Calculations on the reaction NH3* + O* → NH2* + OH* on Ir(100) with optB88-vdW//rev-vdW-DF2 (remark: the same calculation in rev-vdW-DF2 missed its lab check; a lower minimum lies just before the saddle) yield an activation barrier from the separately adsorbed reactants of 0.52 eV.